{"compound": "m-hafnium(IV) oxide", "system": "interstitial Mo, charge -1, spin 1/2, about C1 symmetry", "method": "PBEsol on HSE06 geometries", "combined contribution of all hafnium atoms to the net spin magnetisation [electrons]": 0.01, "combined contribution of all molybdenum atoms to the net spin magnetisation [electrons]": 0.76, "combined contribution of all oxygen atoms to the net spin magnetisation [electrons]": 0.23}